1. As1 In6 P5 [Cm], uniaxially strained by +1% along [001]: HSE06@PBE calculated band gap 1.1 eV
2. Ge1 Sb2 Se4 [I-4m2], under 0.5 GPa: HSE03 (remark: doubtful: the step to a band edge, which was taken from another method's bands, may not hold here) calculated band gap 0.0 eV